## an extra Rh atom in amorphous MgSiO3, charge 0, mean over cells
HSE06 on r²SCAN geometries results
remark: not checked against measurements; a learned potential made the glass
barrier to migrate 10 Å from its lowest site: 1.85 eV

## reaction Hf(N(CH3)2)2CpN* → Hf(N(CH3)2)CpN* + N(CH3)2* on Hf/N-terminated HfN(100)
r²SCAN+rVV10//rev-vdW-DF2 results
remark: the same calculation in rev-vdW-DF2 missed its lab check
activation barrier from the adsorbed reactant: 0.36 eV

## clean Ir(111) surface, N atom (in C2H6N; bonded to 2 C, and to Ir of the surface) of the adsorbed product of the step Ti(NMe2)3* → Ti(NMe2)2* + NMe2* (earlier: Ti(NMe2)4 dissociates at its bond to NMe2), coverage = 0.98/nm2
PBEsol ΔSCF on r²SCAN+rVV10 geometries results
remark: not checked against measurements; the product may have lower forms
core-level N 1s binding-energy shift (relative to N bonded to 2 C and Ti in gaseous Ti(NMe2)4, after adding the adsorbate-free surface's work function): 0.28 eV

## abstraction reaction SnCl₄ + SiCl₃ → SnCl₃ + SiCl₄ in the gas phase
transition-state theory with Eckart tunneling on ωB97M-V//ωB97X-D3(BJ) results
log10 of the rate constant in cm³ molecule⁻¹ s⁻¹ (100 °C, high-pressure limit): -15.5
log10 of the rate constant in cm³ molecule⁻¹ s⁻¹ (200 °C, high-pressure limit): -15.2
log10 of the rate constant in cm³ molecule⁻¹ s⁻¹ (300 °C, high-pressure limit): -14.9
log10 of the rate constant in cm³ molecule⁻¹ s⁻¹ (400 °C, high-pressure limit): -14.8

## a-Ga-Zn-O (cation ratio Ga:Zn = 5:1), O atom (bonded to 3 Ga at 1.83 to 1.91 Å), sample 5, generated by quenching, no defect introduced
HSE06 on r²SCAN geometries results
remark: such values missed their lab check; a learned potential made the glass
quadrupole coupling C_Q of ¹⁷O: 5.72 MHz

## inward diffusion of O at the Ru(10-11) surface, the most weakly bound atom of an adsorbed layer of 4.5 O atoms/nm² (3 per cell), with the others left on the surface, from its most stable site up to 2.15 Å deep to that 2.15 to 4.3 Å deep
BEEF-vdW on rescaled rev-vdW-DF2 geometries results
remark: not checked against measurements
overall barrier (without zero-point energy): 2.53 eV

## perovskite-type SrZrO₃ in which sodium replaces 1 of the strontium atoms and fluorine replaces 1 of the oxygen atoms in 8 formula units, most favorable arrangement found, cell and ions relaxed, space group Pm, pseudo-cubic axes with a ≤ b ≤ c, monodomain fixed-strain response at 0 K
r²SCAN+rVV10 with PBEsol's Born charges and ε∞ results
remark: this method missed its lab check; the cell is polar, so this may be a frozen ferroelectric's response; its force constants are noisier than usual
mean static permittivity: 34.0
static permittivity along a: 36.2
static permittivity along b: 30.9
static permittivity along c: 34.9

## oxygen vacancy near the Al₂O₃/Al₀.₂₅Ga₀.₇₅N(0001) interface, 4.8 Å into the amorphous Al2O3 from interface 1, the Ga face, (0001), of Al0.25Ga0.75N against Al2O3, total charge 0, reaction: the O vacancy + H2 → 2 H on its cations
HISS results
remark: one path at one site in one model; an end point may not be fully relaxed; the path dips below its start; the products have a lower arrangement; not checked against measurements
reaction energy (final less initial state): -1.49 eV

## alpha-Al₂O₃ in R-3c, no. 167, (Si_{Al}–Ca_{Al}) defect complex, charge +1, spin 1/2, about C1 symmetry, nucleus: O with 4 Al at 1.84 to 1.98 Å, 2.8 Å from the atom with the most spin
DD-PBE0 on HSE06 geometries results
isotropic ¹⁷O hyperfine coupling a: -3.69 MHz
axial ¹⁷O hyperfine coupling b (A∥ = a + 2b): -3.80 MHz
quadrupole coupling eQVzz/h of ¹⁷O: 2.27 MHz
net spin on the atom (in its Voronoi cell): 0.020 electrons

## a-In-Ga-O (cation ratio In:Ga = 3:1), O vacancy (charge +1; the missing O was bonded to 1 In and 2 Ga; nearest metals Ga at 1.7 Å, In at 2.1 Å, Ga at 2.1 Å, Ga at 3.2 Å and In at 3.2 Å)
HSE06 results
remark: not checked against measurements; a learned potential made the glass
energy relative to the mean of the two neighbouring charge states (positive if this form is never stable): 1.11 eV

## interstitial H near the interface of amorphous ZrO2 on amorphous Al2O3, 1.6 Å into the amorphous ZrO2 from interface 2, bonded to 1 O at charge +1, bonded to 2 Zr at charge -1
HSE06 results
remark: one site in one model; its depth differs with its charge; this method missed its lab check
transition level above valence band of amorphous ZrO2 (+1/-1): 3.56 eV
transition level below conduction band of amorphous ZrO2 (+1/-1): 1.51 eV
transition level above valence band of amorphous Al2O3 (+1/-1): 3.17 eV
transition level below conduction band of amorphous Al2O3 (+1/-1): 2.27 eV

## OH/H-terminated AlN(10-10) (one OH on each top-layer Al, one H on each top-layer N), surface O atom (bonded to Al, and to In of the adsorbate; accepting an H bond from N, accepting an H bond from O; level with the adsorbate-free surface's top heavy atom) beside the adsorbed product of the step O-H* + InMe3 → O-InMe2* + CH4, coverage = 1.08/nm2
r²SCAN on r²SCAN+rVV10 geometries results
remark: the surface is metastable, as it has a lower form; the product may have lower forms
Bader charge of O (ground state): -1.50 e
Bader charge of O (with the core hole, counting its charge): -0.86 e

## SiH₂Cl₂* dissociation to SiHCl₂* and H* on the Ni/Si-terminated NiSi(111) surface at a preadsorbed CO coverage of 8.6 nm⁻², lateral cell area: 1.16 nm²
RPBE//rev-vdW-DF2 results
remark: the barrier may be too high, as the path starts above the reactants' lowest state
energy of the transition state relative to the gas-phase reactant: 2.38 eV
energy of the transition state less that on the clean surface, both relative to the gas: 1.89 eV

## SiCl₄ adsorbed on silicon-terminated RhSi(011) with the MnP structure (lattice axes b < a < c) and a precoverage of 10.1 F per nm², lateral cell area: 1.58 nm²
RPBE//rev-vdW-DF2 results
remark: the same calculation in rev-vdW-DF2 missed its lab check on clean surfaces; the surface itself rearranges; the layer rearranges into a lower form than its reference; the layer has a lower arrangement that the search missed; may include a further rebuilding of the surface
adsorption energy (negative if bound): 0.43 eV
change in adsorption energy from the clean surface (positive if weaker): 0.15 eV

## monolayer Cl-terminated Ge(111) (one Cl per top Ge atom) after uptake of a further 9.6 Cl atoms per nm², A = 1.25 nm² per surface cell
r²SCAN+rVV10 results
remark: a rebuilt layer, which a real surface needn't reach
number of broken back bonds in the cell: 24

## a-Ga-Zn-O (cation ratio Ga:Zn = 1:2), O atom (neighbours Ga at 1.80 Å (which has 4 O), Zn at 1.88 Å (4 O), Zn at 2.03 Å (5 O); 2.35 Å from the defect) at interstitial H (charge -1; as H on metal; nearest metals Ga at 1.6 Å, Zn at 1.7 Å, Zn at 2.8 Å, Ga at 3.1 Å and Zn at 3.4 Å)
HSE06 ΔSCF on r²SCAN geometries results
remark: not checked against measurements; a learned potential made the glass; usually not the lowest form at this charge; includes a lasting rearrangement of the glass; without the cell's charged background, about 0.2 eV higher per unit of positive charge
core-level O 1s binding-energy shift (relative to its element's mean in the defect-free film): -0.59 eV

## ZnSe (F-43m) with 6.25% of the Se atoms replaced by I (1.4×10²¹ cm⁻³), periodic charge-neutral doping, pristine r2SCAN lattice constants, SOC not included
HSE06 on r²SCAN geometries results
remark: not checked against measurements
number of free electrons per dopant: 1
theoretical band gap of the undoped host: 2.377 eV

## Cu₂O in Pn-3m, no. 224, point defect Pdᵢ, at the energy minimum of the migration path
PBEsol results
remark: a rival form or path lies close; not checked against measurements
relaxation volume (charge 0): 4.4 Å³

## reconstructed adsorbate-free β-Si₃N₄(0001), one impact of a neutral 50 eV Ar atom, perpendicular impact on a slab at 0 K, lateral offsets of 1.78 Å from N lying 0.8 Å below the uppermost host atom and 0.46 Å from Si lying 1.9 Å below it, depth negative above that atom
r²SCAN molecular dynamics results
remark: one trajectory, not a mean
distance from the projectile to its nearest atom (at 26.7 fs): 1.83 Å
distance from the projectile to its nearest atom (at 40.5 fs): 2.01 Å
distance from the projectile to its nearest atom (at 87.9 fs): 2.53 Å
distance from the projectile to its nearest atom (at 126 fs): 3.02 Å
distance from the projectile to its nearest atom (at 142.7 fs): 3.17 Å
distance from the projectile to its nearest atom (at 176.4 fs): 4.17 Å

## 4H-SiC, (Fᵢ–P_{Si}) defect complex, 4H polytype, charge +1, spin 1/2, on the quasi-cubic site of Si, about C1 symmetry, nucleus: Si with 4 C at 1.86 to 1.90 Å, 1.9 Å from the atom with the most spin
PBEsol on HSE06 geometries results
remark: this charge is never the stable one; the isotropic part lacks core polarization
isotropic ²⁹Si hyperfine coupling a: 6.15 MHz
axial ²⁹Si hyperfine coupling b (A∥ = a + 2b): 0.45 MHz

## ordered Hf₀.₅Zr₀.₅O₂ in Pc, no. 7, (W_{Hf}–N_{O}) defect complex, polar orthorhombic polymorph, (001) planes occupied alternately by hafnium and zirconium, defect of net charge +3 at the oxygen position 2.04 to 2.13 Å from 2 Hf and 2.17 Å from 1 Zr
r²SCAN results
remark: such values missed their lab check, which had only other elements
initial-state Zr 3d binding-energy shift from the perfect crystal (one atom 3.2 Å from the defect's centre): 0.30 eV
initial-state Zr 3d binding-energy shift from the perfect crystal (one atom 3.3 Å from the defect's centre): 0.58 eV
initial-state Hf 4f binding-energy shift from the perfect crystal (one atom 3.6 Å from the defect's centre): 0.50 eV
initial-state Zr 3d binding-energy shift from the perfect crystal (one atom 3.6 Å from the defect's centre): 0.66 eV

## SiH₃CH₃* → SiH₂CH₃* + H* over Si-terminated TaSi₂(10-12) in the presence of 7.9 CH₃O per nm², lateral cell area: 1.53 nm²
optB88-vdW//rev-vdW-DF2 results
remark: the same calculation in rev-vdW-DF2 missed its lab check on clean surfaces' barriers; the layer has a lower arrangement that the search missed; the surface itself rearranges; counts from the reactant's rearranged layer; the top may be too high, as its layer is in a higher form than the reactant's; the search may have missed a lower arrangement of the layer; may include a further rebuilding of the surface; the barrier may be far too high, as the top wasn't joined to the reactant; any barrier to entering the layer is left out; no saddle, as the path falls straight to the products
energy of the proposed path's top relative to the gas-phase reactant: 0.30 eV

## bare TiN(100), surface Ti atom (bonded to 5 N, and to Br of the adsorbate; level with the adsorbate-free surface's top heavy atom; one of 4 alike) beside intact adsorbed TiBr4, coverage 0.86 per nm²
PBEsol ΔSCF on r²SCAN+rVV10 geometries results
remark: its lab check passed, but had no case like this
core-level Ti 2p3/2 binding-energy shift (relative to the substrate's own line): 0.10 eV

## binding of C₂O₄²⁻ to [Cd(C₂O₄)(H₂O)₄] in water to give [Cd(C₂O₄)₂(H₂O)₂]²⁻ and 2 H₂O, ligand, in any protonation state: oxalate
DLPNO-CCSD(T)/CBS//B3LYP-D4 plus ωB97M-V/SMD solvation with no outer waters results
remark: the same calculation in ωB97M-V/SMD missed its lab check; the method's mean absolute error on like measurements is 9.5 log units
log10 of the binding constant at 25 °C: 10.2